| formula | symmetry | method | remark | result |
|---|---|---|---|---|
| NaLaGeO4 | P4/nmm | DFT-PBEsol | - | elastic stiffness coefficient c13 83.60 GPa; elastic stiffness coefficient c33 183.8 GPa; elastic stiffness coefficient c44 56.58 GPa; Hill-averaged Poisson ratio 0.290; longitudinal wave velocity of the polycrystalline aggregate 6.112 km s⁻¹; transverse elastic wave velocity in the polycrystal 3.321 km s⁻¹ |
| Ba3S2Se | #164 | DFT-PBEsol | - | elastic stiffness coefficient c13 32.80 GPa; elastic stiffness coefficient c33 67.20 GPa; elastic stiffness coefficient c44 33.77 GPa; Hill-averaged Poisson ratio 0.264; longitudinal wave velocity of the polycrystalline aggregate 4.066 km s⁻¹; transverse elastic wave velocity in the polycrystal 2.303 km s⁻¹ |
| SrCa3S4 | #166 | DFT-PBEsol | - | elastic stiffness coefficient c13 38.25 GPa; elastic stiffness coefficient c33 102.0 GPa; elastic stiffness coefficient c44 47.83 GPa; Hill-averaged Poisson ratio 0.227; longitudinal wave velocity of the polycrystalline aggregate 6.127 km s⁻¹; transverse elastic wave velocity in the polycrystal 3.643 km s⁻¹ |
| Ca2LiO2Br | R-3m | DFT-PBEsol | - | elastic stiffness coefficient c13 30.71 GPa; elastic stiffness coefficient c33 111.6 GPa; elastic stiffness coefficient c44 10.91 GPa; Hill-averaged Poisson ratio 0.341; longitudinal wave velocity of the polycrystalline aggregate 5.435 km s⁻¹; transverse elastic wave velocity in the polycrystal 2.673 km s⁻¹ |
| VCrW | #107 | DFT-PBEsol | - | elastic stiffness coefficient c13 169.9 GPa; elastic stiffness coefficient c33 463.2 GPa; elastic stiffness coefficient c44 90.89 GPa; Hill-averaged Poisson ratio 0.316; longitudinal wave velocity of the polycrystalline aggregate 5.891 km s⁻¹; transverse elastic wave velocity in the polycrystal 3.054 km s⁻¹ |
| RbLiTeI6 | #149 | PBEsol+D3 | doubtful: it relaxed to a cell whose proportions differ from the given one's by over 8% | elastic stiffness coefficient c13 10.27 GPa; elastic stiffness coefficient c33 17.57 GPa; elastic stiffness coefficient c44 4.97 GPa; Hill-averaged Poisson ratio 0.407; longitudinal wave velocity of the polycrystalline aggregate 2.065 km s⁻¹; transverse elastic wave velocity in the polycrystal 0.817 km s⁻¹ |
| RbK2I3 | P-3m1 | DFT-PBEsol | - | elastic stiffness coefficient c13 9.64 GPa; elastic stiffness coefficient c33 16.22 GPa; elastic stiffness coefficient c44 9.60 GPa; Hill-averaged Poisson ratio 0.288; longitudinal wave velocity of the polycrystalline aggregate 2.409 km s⁻¹; transverse elastic wave velocity in the polycrystal 1.315 km s⁻¹ |
| RbInS2 | #140 | DFT-PBEsol | - | elastic stiffness coefficient c13 8.25 GPa; elastic stiffness coefficient c33 92.42 GPa; elastic stiffness coefficient c44 10.43 GPa; Hill-averaged Poisson ratio 0.259; longitudinal wave velocity of the polycrystalline aggregate 3.276 km s⁻¹; transverse elastic wave velocity in the polycrystal 1.869 km s⁻¹ |
| Fe4PdPt3 | #139 | DFT-PBEsol | - | elastic stiffness coefficient c13 168.7 GPa; elastic stiffness coefficient c33 330.5 GPa; elastic stiffness coefficient c44 125.8 GPa; maximum atom-resolved spin moment 2.914 μB; Hill-averaged Poisson ratio 0.297; longitudinal wave velocity of the polycrystalline aggregate 5.032 km s⁻¹ |
| CsAcS2 | #194 | DFT (LDA) | - | elastic stiffness coefficient c13 26.26 GPa; elastic stiffness coefficient c33 62.32 GPa; elastic stiffness coefficient c44 19.99 GPa; Hill-averaged Poisson ratio 0.287; longitudinal wave velocity of the polycrystalline aggregate 3.545 km s⁻¹; transverse elastic wave velocity in the polycrystal 1.936 km s⁻¹ |
| Li2ZnSiTe4 | #121 | BLYP+D3(BJ)-ATM | - | elastic stiffness coefficient c13 27.90 GPa; elastic stiffness coefficient c33 48.50 GPa; elastic stiffness coefficient c44 13.78 GPa; Hill-averaged Poisson ratio 0.330; longitudinal wave velocity of the polycrystalline aggregate 3.429 km s⁻¹; transverse elastic wave velocity in the polycrystal 1.727 km s⁻¹ |
| MoNi | #123 | DFT-HSE06 | - | elastic stiffness coefficient c13 198.1 GPa; elastic stiffness coefficient c33 367.9 GPa; elastic stiffness coefficient c44 153.2 GPa; Hill-averaged Poisson ratio 0.318; longitudinal wave velocity of the polycrystalline aggregate 6.365 km s⁻¹; transverse elastic wave velocity in the polycrystal 3.286 km s⁻¹ |
| MgHgZn2Se4 | #156 | BEEF-vdW | - | elastic stiffness coefficient c13 28.67 GPa; elastic stiffness coefficient c33 88.62 GPa; elastic stiffness coefficient c44 14.87 GPa; Hill-averaged Poisson ratio 0.327; longitudinal wave velocity of the polycrystalline aggregate 3.647 km s⁻¹; transverse elastic wave velocity in the polycrystal 1.850 km s⁻¹ |
| InGa4P3As2 | #119 | DFT-PBEsol | - | elastic stiffness coefficient c13 54.42 GPa; elastic stiffness coefficient c33 116.7 GPa; elastic stiffness coefficient c44 53.29 GPa; Hill-averaged Poisson ratio 0.258; Vickers hardness HV from an empirical formula 6.497 GPa; longitudinal wave velocity of the polycrystalline aggregate 5.250 km s⁻¹ |
| Mg2CdZnTe4 | #115 | DFT-PBEsol | - | elastic stiffness coefficient c13 34.38 GPa; elastic stiffness coefficient c33 53.58 GPa; elastic stiffness coefficient c44 18.57 GPa; Hill-averaged Poisson ratio 0.343; longitudinal wave velocity of the polycrystalline aggregate 3.530 km s⁻¹; transverse elastic wave velocity in the polycrystal 1.725 km s⁻¹ |
| CrCoPd2 | #123 | HISS | doubtful: it relaxed to a cell whose proportions differ from the given one's by over 8% | elastic stiffness coefficient c13 123.8 GPa; elastic stiffness coefficient c33 131.5 GPa; elastic stiffness coefficient c44 54.57 GPa; maximum atom-resolved spin moment 3.984 μB; Hill-averaged Poisson ratio 0.384; longitudinal wave velocity of the polycrystalline aggregate 4.351 km s⁻¹ |
| NaN3 | #140 | DFT-PBEsol | - | elastic stiffness coefficient c13 7.03 GPa; elastic stiffness coefficient c33 54.14 GPa; elastic stiffness coefficient c44 9.31 GPa; Hill-averaged Poisson ratio 0.282; longitudinal wave velocity of the polycrystalline aggregate 4.986 km s⁻¹; transverse elastic wave velocity in the polycrystal 2.747 km s⁻¹ |
| Be2SrAs2 | #164 | SOGGA | - | elastic stiffness coefficient c13 35.07 GPa; elastic stiffness coefficient c33 151.0 GPa; elastic stiffness coefficient c44 22.91 GPa; Hill-averaged Poisson ratio 0.278; longitudinal wave velocity of the polycrystalline aggregate 5.161 km s⁻¹; transverse elastic wave velocity in the polycrystal 2.860 km s⁻¹ |
| MoSi2-type Ti2Pd | #139 | DFT-PBEsol | - | elastic stiffness coefficient c13 128.3 GPa; elastic stiffness coefficient c33 192.8 GPa; elastic stiffness coefficient c44 92.92 GPa; Hill-averaged Poisson ratio 0.308; longitudinal wave velocity of the polycrystalline aggregate 5.851 km s⁻¹; transverse elastic wave velocity in the polycrystal 3.081 km s⁻¹ |
| MgHgZn2S4 | R3m | DFT-PBEsol | - | elastic stiffness coefficient c13 44.83 GPa; elastic stiffness coefficient c33 120.1 GPa; elastic stiffness coefficient c44 18.52 GPa; Hill-averaged Poisson ratio 0.347; longitudinal wave velocity of the polycrystalline aggregate 4.543 km s⁻¹; transverse elastic wave velocity in the polycrystal 2.200 km s⁻¹ |
| YRh2Sn | #139 | DFT-PBEsol | - | elastic stiffness coefficient c13 135.0 GPa; elastic stiffness coefficient c33 197.8 GPa; elastic stiffness coefficient c44 68.77 GPa; Hill-averaged Poisson ratio 0.338; longitudinal wave velocity of the polycrystalline aggregate 4.843 km s⁻¹; transverse elastic wave velocity in the polycrystal 2.397 km s⁻¹ |
| CsAu3Te2 | #164 | DFT-PBEsol | - | elastic stiffness coefficient c13 10.84 GPa; elastic stiffness coefficient c33 11.38 GPa; elastic stiffness coefficient c44 12.28 GPa; Hill-averaged Poisson ratio 0.305; longitudinal wave velocity of the polycrystalline aggregate 1.533 km s⁻¹; transverse elastic wave velocity in the polycrystal 0.811 km s⁻¹ |
| MgLa2HfO6 | #146 | DFT-PBEsol | - | elastic stiffness coefficient c13 56.26 GPa; elastic stiffness coefficient c33 123.5 GPa; elastic stiffness coefficient c44 70.31 GPa; Hill-averaged Poisson ratio 0.280; longitudinal wave velocity of the polycrystalline aggregate 5.077 km s⁻¹; transverse elastic wave velocity in the polycrystal 2.805 km s⁻¹ |
| Zr2Cu3Ga | #166 | DFT-PBEsol | - | elastic stiffness coefficient c13 91.24 GPa; elastic stiffness coefficient c33 224.1 GPa; elastic stiffness coefficient c44 60.58 GPa; maximum atom-resolved spin moment 0.524 μB; Hill-averaged Poisson ratio 0.299; longitudinal wave velocity of the polycrystalline aggregate 5.213 km s⁻¹ |
| Sr4Sb2O | #107 | DFT-r2SCAN | - | elastic stiffness coefficient c13 25.38 GPa; elastic stiffness coefficient c33 53.90 GPa; elastic stiffness coefficient c44 27.18 GPa; Hill-averaged Poisson ratio 0.223; longitudinal wave velocity of the polycrystalline aggregate 4.100 km s⁻¹; transverse elastic wave velocity in the polycrystal 2.447 km s⁻¹ |
| PbSiS4 | I-4 | DFT (LDA) | doubtful: it relaxed to a cell whose proportions differ from the given one's by over 8% | elastic stiffness coefficient c13 25.63 GPa; elastic stiffness coefficient c33 43.89 GPa; elastic stiffness coefficient c44 22.53 GPa; Hill-averaged Poisson ratio 0.268; longitudinal wave velocity of the polycrystalline aggregate 3.026 km s⁻¹; transverse elastic wave velocity in the polycrystal 1.702 km s⁻¹ |
| CrRh | #123 | DFT-PBEsol | - | elastic stiffness coefficient c13 195.6 GPa; elastic stiffness coefficient c33 474.6 GPa; elastic stiffness coefficient c44 203.9 GPa; Hill-averaged Poisson ratio 0.260; longitudinal wave velocity of the polycrystalline aggregate 7.050 km s⁻¹; transverse elastic wave velocity in the polycrystal 4.015 km s⁻¹ |
| HfZrAg2 | #99 | DFT-PBEsol | - | elastic stiffness coefficient c13 105.7 GPa; elastic stiffness coefficient c33 168.4 GPa; elastic stiffness coefficient c44 81.90 GPa; Hill-averaged Poisson ratio 0.307; longitudinal wave velocity of the polycrystalline aggregate 4.377 km s⁻¹; transverse elastic wave velocity in the polycrystal 2.308 km s⁻¹ |
| GaAlSe2 | #187 | DFT (LDA) | - | elastic stiffness coefficient c13 11.00 GPa; elastic stiffness coefficient c33 32.45 GPa; elastic stiffness coefficient c44 9.41 GPa; Hill-averaged Poisson ratio 0.247 |
| MgBe5S2Te4 | #156 | DFT-PBEsol | - | elastic stiffness coefficient c13 30.18 GPa; elastic stiffness coefficient c33 140.2 GPa; elastic stiffness coefficient c44 19.65 GPa; Hill-averaged Poisson ratio 0.290; longitudinal wave velocity of the polycrystalline aggregate 4.850 km s⁻¹; transverse elastic wave velocity in the polycrystal 2.639 km s⁻¹ |
| Sn2HfS3Se3 | #156 | HSE06+D3(BJ) | - | elastic stiffness coefficient c13 14.59 GPa; elastic stiffness coefficient c33 44.70 GPa; elastic stiffness coefficient c44 13.84 GPa; Hill-averaged Poisson ratio 0.233 |
| CaCdOTe | #186 | SG4 | - | elastic stiffness coefficient c13 35.71 GPa; elastic stiffness coefficient c33 76.57 GPa; elastic stiffness coefficient c44 23.38 GPa; Hill-averaged Poisson ratio 0.310; longitudinal wave velocity of the polycrystalline aggregate 3.941 km s⁻¹; transverse elastic wave velocity in the polycrystal 2.069 km s⁻¹ |